First-principles data

compound  symmetry  functional  remark  ΔH$_{f}$ [eV atom⁻¹]  observed
La-Ce-Ir-Ga compound LaCeIr$_{2}$Ga$_{6}$  Amm2, orthorhombic  HSE06 hybrid DFT  doubtful: it includes the strain energy of another functional's geometry  -0.7  -
sodium oxide NaO  P6$_{3}$/mmc, hexagonal  DFT (PBEsol)  -  -1.1  Na2O2 (P-62m): formation enthalpy = -510.9 kJ/mol (298 K)
chromium tungsten boride Cr$_{3}$W$_{3}$B$_{8}$  P$\bar{1}$, triclinic  rev-vdW-DF2  doubtful: it includes the strain energy of another functional's geometry  -0.3  -
Ta-Nb-Zn compound TaNb$_{3}$Zn$_{4}$  I4mm, tetragonal  HSE06 hybrid DFT  -  0.1  -
In$_{5}$GaAl$_{4}$P$_{6}$Sb$_{4}$  Cm, monoclinic  DFT (PBEsol)  -  -0.2  -
W-Cr compound WCr$_{5}$  C2/m, monoclinic  r2SCAN+rVV10  -  0.3  -
Y$_{4}$SnC$_{2}$Bi  P$\bar{6}$m2, hexagonal  DFT (PBEsol)  -  -0.6  -
Cs2RuO2Cl4  I4/mmm  r2SCAN+rVV10  -  -1.5  -
Hf$_{3}$ZrS$_{2}$Se$_{6}$  Pm, monoclinic  rVV10  -  -1.4  -
Ca$_{2}$Cu$_{2}$AsSb  P$\bar{6}$m2, hexagonal  MACE-MPA-0 (machine-learned potential)  -  -0.7  -
tin germanide SnGe$_{2}$  I4$_{1}$/amd, tetragonal  r2SCAN meta-GGA  -  0.1  -
Bi$_{5}$SbS$_{3}$Te$_{6}$  Cm, monoclinic  PET-OMAD-S+D3(BJ) (machine-learned potential)  -  -0.3  -
Rh-Al compound Rh$_{5}$Al  Cmmm, orthorhombic  BEEF-vdW  doubtful: it includes the strain energy of another functional's geometry  -0.3  -
Sr-Ru-Sn compound Sr$_{3}$Ru$_{4}$Sn$_{4}$  I$\bar{4}$3m, cubic  DFT-LDA  -  -0.4  -
Co-Ni-Cu compound Co$_{4}$NiCu  P3m1, trigonal  DFT (PBEsol)  -  0.0  -
Co$_{8}$SiGe$_{3}$  Pm, monoclinic  r2SCAN meta-GGA  doubtful  -0.1  -
P$_{8}$Se$_{11}$S  P1, triclinic  r2SCAN+D3(BJ)  -  -0.1  -
Ca-Cu-Al compound CaCu$_{2}$Al  R$\bar{3}$m, rhombohedral  r2SCAN meta-GGA  -  -0.3  -
La$_{4}$Cu$_{4}$AsP$_{3}$  Imm2, orthorhombic  BEEF-vdW  doubtful: it includes the strain energy of another functional's geometry  -1.0  -
In7AlPSb7  Pm  PET-OMat-S (machine-learned potential)  -  0.0  -
Zr4PtCu  I422  optPBE-vdW  doubtful: it includes the strain energy of another functional's geometry  -0.5  -
hafnium zirconium titanium nitride Hf$_{2}$ZrTi$_{5}$N$_{8}$  R3m, rhombohedral  vdW-DF2  doubtful: it includes the strain energy of another functional's geometry  -1.9  -
Ca-Rh-Cu compound Ca$_{3}$RhCu  Pmmn, orthorhombic  SOGGA  doubtful: it includes the strain energy of another functional's geometry  -0.1  -
MnNiZnCd5  Amm2  PET-OMat-S (machine-learned potential)  -  0.1  -
Ta4Cr3C7  R3  r2SCAN+rVV10  -  -0.4  -
Hf3TaSe8  P2/m  r2SCAN+SOC  doubtful: it includes the strain energy of another functional's geometry  -1.4  -
zinc titanium oxide ZnTiO$_{3}$  Cmc2$_{1}$, orthorhombic  DFT (PBEsol)  -  -2.4  ZnTiO3 (R-3): formation enthalpy = -309.1 kcal/mol, or -2.681 eV/atom (298 K)
palladium telluride Pd$_{7}$Te  Fm$\bar{3}$m, cubic  DFT (PBEsol)  -  -0.1  -
Co-Ir-Ga compound Co$_{3}$IrGa$_{4}$  Pmmm, orthorhombic  optB86b-vdW  doubtful: it includes the strain energy of another functional's geometry  -0.3  -
Co-In-Sn-Pb compound Co$_{2}$InSn$_{2}$Pb  Cmmm, orthorhombic  vdW-DF-cx  doubtful: it includes the strain energy of another functional's geometry  0.1  -
KCaSbI$_{6}$  P312, trigonal  r2SCAN meta-GGA  -  -1.3  -
CsRbH2Br3Cl  C2  HSE06 hybrid DFT  -  -1.2  -